r2SCAN, initial state alone gives Rb2Se3 (Cmc2_1, #36) (element: Se) a mean initial-state estimate of the Se 3d5/2 binding energy of 53.08 eV and a range of the initial-state estimates of Se 3d5/2 over the sites of 1.49 eV.